Ba4Te3 (space group R-3m, No. 166) by r2SCAN+rVV10 -> mean Bader basin volume (Ba) 38.1 Å³, mean Bader basin volume (Te) 56.5 Å³
TmErLi2S4 (space group P2/m, No. 10) by r2SCAN -> electrons per atom (filled shells, Er 5d) 1.9, electrons per atom (filled shells, Tm 5d) 1.8, electrons per atom (filled shells, S 3p) 4.9, band centre from the valence band top (filled shells, S 3p) -1.84 eV
Mg23Ce6P (space group Fm-3m, No. 225) by r2SCAN -> shear modulus 25.4 GPa, Young's modulus 62.9 GPa, Poisson ratio 0.24, density 3.09 g/cm³, hydrostatic bulk modulus 40.0 GPa, universal anisotropy index 0.37
SrMg2Al2N4 (space group Cm) by HSE06 -> theoretical least direct gap 3.81 eV, theoretical band gap with spin-orbit coupling 3.67 eV
alpha-Sr2CuB2O6 by r2SCAN -> bulk over shear modulus 2.60, longitudinal sound speed 5.47 km/s, transverse sound speed 2.76 km/s, mean sound speed 3.09 km/s, Debye temperature 399 K, minimum lattice thermal conductivity 1.1 W/(m K)
Pt2Pd2La3Ge4 (space group Immm, No. 71) by r2SCAN -> electrons per atom (filled shells, Pt 5d) 9.0, band centre from the Fermi level (filled shells, Pt 5d) -3.79 eV, electrons per atom (filled shells, Ge 4s) 1.4, band centre from the Fermi level (filled shells, Ge 4s) -8.89 eV, electrons per atom (filled shells, Ge 4p) 2.9, band centre from the Fermi level (filled shells, Ge 4p) -2.98 eV
MgPd2Au (space group Fm-3m) by r2SCAN -> electrons per atom (filled shells, Pd 4d) 9.6, band centre from the Fermi level (filled shells, Pd 4d) -2.65 eV, electrons per atom (filled shells, Au 5d) 9.8, band centre from the Fermi level (filled shells, Au 5d) -4.35 eV
ScPd7P2 (space group I4/mmm) by r2SCAN -> plasma frequency 4.17 eV, rms Fermi velocity 5.15 ×10⁵ m/s, resistivity times mean free path 16.5 ×10⁻¹⁶ Ω m², lowest plasma frequency 3.64 eV, highest plasma frequency 4.41 eV, resistivity times mean free path along best axis 13.9 ×10⁻¹⁶ Ω m²